- Hf₂CN (Cm, monoclinic): revTPSS (remark: doubtful: it includes the strain energy of another functional's geometry) enthalpy of formation -1.56 eV/atom